Computed values

clean monoclinic ZrO<sub>2</sub>(-111) slab, Cl atom (bonded to Ti) of intact adsorbed TiCl4, adsorbed at an areal density of 0.75/nm²
functional: r2SCAN ΔSCF on r2SCAN+rVV10 geometries
remark: its lab check passed, but had no case like this
Cl 2p3/2 BE (vs. E<sub>vac</sub> of the adsorbate-free surface, one-point calibration to experiment): 204.16 eV

aqueous [Cd(C5H7O2)(OH)(H2O)2], distorted trigonal bipyramidal, singlet, ligand bound by 2 carbonyl O; ligand, in any protonation state: acetylacetonate
functional: B3LYP-D4/C-PCM with no outer waters
shortest bond length from Cd to the ligand's carbonyl O: 2.221 Å
longest bond length from Cd to the ligand's carbonyl O: 2.276 Å
Cd–O(hydroxide) bond distance: 2.120 Å
distance from Cd to the nearest coordinated water oxygen: 2.397 Å
longest Cd–OH2 bond length: 2.443 Å

tungstia [#14], point defect Cd<sub>W</sub>
functional: HSE06
remark: the carriers may be the host's own; a charge may not be stable
most positive stable charge: 4 e

c-boron nitride, O<sub>N</sub>-S<sub>N</sub> pair, charge +1, spin 1/2, about Cs symmetry, nucleus: B with 3 N at 1.53 to 1.54 Å and 1 S at 1.79 Å, 2.95 Å from the atom with the most spin, mean of 2 alike
functional: r2SCAN on HSE06 geometries
remark: this charge is never the stable one
C<sub>Q</sub>(¹¹B): 0.89 MHz
∫(ρ↑ − ρ↓) dV over the atom's Voronoi cell: 0.019 electrons

amorphous Si<sub>3</sub>N<sub>4</sub> with NH<sub>2</sub> and NH (rearranged configuration), one impact of a neutral 50 eV Ar atom, impact at θ<sub>i</sub> = 55°, aimed 1.34 Å off H lying 2.4 Å below the top and 1.36 Å off N lying 3.0 Å below the top, slab held at 0 K, at the moment of strongest force on the projectile
functional: r2SCAN+rVV10 on r2SCAN geometries
remark: not checked against measurements; one trajectory, not a mean; a learned potential made the glass
potential energy with respect to the substrate at rest and the projectile at infinite separation: 22.11 eV

amorphous oxide with a metal composition of In:Ga:Zn = 3:2:1, O atom (bonded to 3 In and 1 Ga; 3.96 Å from the defect) at interstitial H (charge +1; as a hydroxyl; nearest metals Zn at 2.3 Å, Ga at 2.4 Å, In at 2.6 Å, Ga at 3.0 Å and In at 3.0 Å)
functional: LAK on r2SCAN geometries
remark: such values missed their lab check; a learned potential made the glass
¹⁷O C_Q: 2.47 MHz

niobium trialuminide [#139], ruthenium diffusing by the vacancy mechanism, Ru_Al + V_Al start, lowest-energy pair with Ru on the Nb site, rich limits from the elemental phases or spontaneous vacancy formation, competing phases ignored
functional: RPBE on r2SCAN geometries
remark: the same calculation in r2SCAN missed its lab check; diffusion in real samples may be far faster
activation energy for diffusion including vacancy formation in the niobium-rich limit: 2.64 eV
activation energy for diffusion including vacancy formation in the aluminum-rich limit: 3.19 eV

HCOOH* → CHOH* + O* on Ru(0001) precovered with 1.3 hfac nm⁻², 1.59 nm² cell, hfac: hexafluoroacetylacetonate
functional: harmonic transition-state theory on rev-vdW-DF2
remark: this method missed its lab check on clean surfaces' barriers; any barrier to entering the layer is left out
log10 of the reactive uptake coefficient at 300 °C, excluding site blocking by the layer: -3.2

O vacancy with added H and OH near the interface of SiO2 on Si(001) (model 2), in the silicon, 0.8 Å away from interface 1
functional: HSE06
remark: one site in one model
total spin magnetic moment (q = +1): 1 μ_B
largest atomic Hirshfeld spin population, on Si, charge state +1: 0.31 μ_B

Br transfer from adsorbed SiBr<sub>3</sub>CH<sub>3</sub> to the Mo/Si-terminated tetragonal MoSi<sub>2</sub>(110) surface to give SiBr<sub>2</sub>CH<sub>3</sub>* and Br*
functional: harmonic transition-state theory on r2SCAN+rVV10//rev-vdW-DF2
remark: the same calculation in rev-vdW-DF2 missed its lab check on barriers; further bonds break past the saddle
log10 of the forward rate constant in s⁻¹ at 200 °C: 9.0
log10 of the forward rate constant in s⁻¹ at 300 °C: 9.7
log10 of the forward rate constant in s⁻¹ at 400 °C: 10.1
log10 of the reverse rate constant in s⁻¹ at 300 °C, per site at unit coverages: 5.0
base-10 logarithm of the reactive sticking coefficient at 300 °C: 0.0

gas-phase reaction MoCl6 + NH3 → MoCl5(NH2) + HCl
functional: transition-state theory on ωB97M-V//PBE0-D3(BJ)
remark: not checked against measurements; the barrier from the reactants' complex may be much higher
log10(k<sub>obs</sub>/s⁻¹) under pseudo-first-order conditions, 100 Pa co-reactant, 200 °C: -2.5
log10(k<sub>obs</sub>/s⁻¹) under pseudo-first-order conditions, 100 Pa co-reactant, 300 °C: -1.5
log10(k<sub>obs</sub>/s⁻¹) under pseudo-first-order conditions, 100 Pa co-reactant, 400 °C: -0.7

reaction ScCp2Cl* → ScCpCl* + (Cp)* on Al/Sc-terminated Al3Sc(111) precovered with 6.9 CH3 per nm², periodic surface cell of 2.03 square nanometres
functional: harmonic transition-state theory on optB88-vdW//rev-vdW-DF2
remark: the same calculation in rev-vdW-DF2 missed its lab check on clean surfaces' barriers; the barrier may be far too high, as the path may not begin at the reactant's lowest pose; DFT didn't follow the whole path; may be too fast, as any rise to the separated fragments isn't counted
log10 of the forward rate constant in s⁻¹ at 200 °C: -6.5
log10 of the forward rate constant in s⁻¹ at 300 °C: -3.3
log10 of the forward rate constant in s⁻¹ at 400 °C: -1.0
log10 of the reactive uptake coefficient at 300 °C, excluding site blocking by the layer: -12.9